First-principles data

| Formula | Symmetry | Theory | Bulk modulus B_0 [GPa] |
|---|---|---|---|
| Y3Cu4Zn2 | C2/m | GGA-PBEsol | 84 |